Calculated properties

Zr5PtSb3 (P63/mcm)
functional: DFT (r2SCAN)
N(E_F) including spin-orbit coupling: 0.54 per eV per atom

MoRhCu (Imm2)
functional: DFT (r2SCAN)
V/N: 13.6 Å³ per atom